## molybdenum carbide MoC (P-6m2), F interstitial defect, lowest-energy site, F referenced to gas-phase F2
PBEsol on rescaled r2SCAN geometries results
remark: not checked against measurements
solution energy (without zero-point energy): 2.29 eV
solution energy (with zero-point energy from r2SCAN): 2.33 eV

## NbN (P-6m2), interstitial Os
optB86b-vdW on r2SCAN geometries results
remark: not checked against measurements
solution energy (against bulk Os): 11.75 eV

## Ta2N (P-31m), In on Ta's site, rich limits set by the pure elements or spontaneous vacancies, ignoring other compounds
RPBE on r2SCAN geometries results
remark: not checked against measurements
solution energy (Ta-rich, In from bulk In): 3.28 eV
solution energy (N-rich, In from bulk In): 2.10 eV

## tungsten nitride WN (Pm-3m), Cl bound to the W vacancy, Cl in a W vacancy surrounded by 3 W and 7 N, N host atoms displaced from ideal sites, vacancy creation included, Cl supplied by HCl decomposition to H2, removed W to pure W
RPBE on rescaled r2SCAN geometries results
remark: not checked against measurements
solution energy (without zero-point energy): 4.33 eV
solution energy (with zero-point energy from r2SCAN): 4.35 eV

## molybdenum nitride MoN (Pnma), Cd interstitial defect
PBEsol on r2SCAN geometries results
remark: not checked against measurements; the perfect host can distort, which makes this less sure; it pushes an atom of Mo off its site
solution energy (against bulk Cd): 11.26 eV

## an extra Ga atom in amorphous Ta3N5, charge +3, Fermi level at mid-gap, mean over cells' lowest sites
r2SCAN results
remark: not checked against measurements; a learned potential made the glass
solution energy (against bulk Ga): -1.86 eV
solution energy (against a free Ga atom): -4.70 eV

## palladium silicide Pd2Si (P-62m), Nb interstitial defect
r2SCAN results
remark: not checked against measurements; a lower, disordered structure isn't counted
solution energy (against bulk Nb): 1.35 eV

## tantalum nitride TaN (P-62m), Pt on the N site, chemical-potential range limited by precipitation of the pure elements or by vacancies forming spontaneously, without other compounds as competing phases
optB86b-vdW on r2SCAN geometries results
remark: not checked against measurements; may not be converged with the cell's size
solution energy (Ta-rich, Pt from bulk Pt): 5.03 eV
solution energy (N-rich, Pt from bulk Pt): 7.71 eV

## vanadium carbide VC (Fm-3m), B interstitial defect, most favorable position, B surrounded by 4 C and 4 V atoms, supplied by B2H6 decomposition with H2 evolution
r2SCAN+rVV10 on rescaled r2SCAN geometries results
remark: not checked against measurements; run without spin, though r2SCAN would give the crystal moments
solution energy (without zero-point energy): 1.83 eV
solution energy (with zero-point energy from r2SCAN): 1.52 eV

## hafnium carbide HfC (Fm-3m), Co on the C site
r2SCAN results
remark: not checked against measurements
solution energy (against bulk Co and diamond): 5.08 eV

## Ir atom inserted into amorphous La2Si2O7, +2 charge state, Fermi level at the middle of the gap, averaged over supercells using the most stable site in each
HSE06 on r2SCAN geometries results
remark: not checked against measurements; a learned potential made the glass
solution energy (against a free Ir atom): -3.29 eV

## NiSi2 (Fm-3m), In on Si's site, rich limits set by the pure elements or spontaneous vacancies, ignoring other compounds
PBEsol on r2SCAN geometries results
remark: not checked against measurements
solution energy (Ni-rich, In from bulk In): 0.30 eV
solution energy (Si-rich, In from bulk In): 0.98 eV

## intermetallic RuTi (Pm-3m), Na on the Ru site, chemical-potential range limited by precipitation of the pure elements or by vacancies forming spontaneously, without other compounds as competing phases
PBEsol on r2SCAN geometries results
remark: not checked against measurements
solution energy (Ru-rich, Na from bulk Na): 4.12 eV
solution energy (Ti-rich, Na from bulk Na): 2.61 eV

## intermetallic OsAl (Pm-3m), Rh on the Os site, chemical-potential range limited by precipitation of the pure elements or by vacancies forming spontaneously, without other compounds as competing phases
PBEsol on r2SCAN geometries results
remark: not checked against measurements
solution energy (Os-rich, Rh from bulk Rh): -1.44 eV
solution energy (Al-rich, Rh from bulk Rh): -2.15 eV

## additional Sr atom in organosilicate glass (SiCOH) containing one CH3 group for every three Si, +1 charge state, Fermi level at the middle of the gap, averaged over supercells using the most stable site in each
HSE06 on r2SCAN geometries results
remark: not checked against measurements; the glass is a bond-switching model
solution energy (against a free Sr atom): -2.15 eV

## interstitial W atom in OSG (SiCOH) with two methyl groups per three Si atoms, +1 charge state, Fermi level at the middle of the gap, averaged over supercells using the most stable site in each
DD-PBE0 on r2SCAN geometries results
remark: not checked against measurements; the glass is a bond-switching model; this method may prefer other sites
solution energy (against a free W atom): -2.20 eV